Calculated properties

At the PET-MAD-S 1.6 (machine-learned potential) level, a neutral Mg vacancy in MgAuCu2 (P4/mmm) (32-atom cell, from the pure elements) shows a formation energy of 1.7 eV.
According to r²SCAN, Au_Mn⁰ in MnAu₅Al (P4/mmm, no. 123) (28-atom host supercell, chemical potentials taken from the elemental phases) has a formation energy of 0.9 eV.
At the LAK level, V_O⁰ (next to 2 Mg and 2 Zr) in Mg₂ZrO₄ (C2/m, no. 12) (42-atom host supercell, chemical potentials taken from the elemental phases) (remark: doubtful: it includes the strain energy of another functional's geometry) shows a formation energy of 6.8 eV.
According to r²SCAN, a neutral P-on-Ga antisite (site 7 of 8) in Ga8PAs6Sb (Pm) (32-atom cell, from the pure elements) (remark: doubtful) has a formation energy of 2.6 eV.